{"compound": "Pt9Tb2Ge3", "space_group": "C2/c", "system": "(1 1 -2) surface plane", "method": "DFT (r2SCAN)", "surface energy σ [J/m²]": 1.49}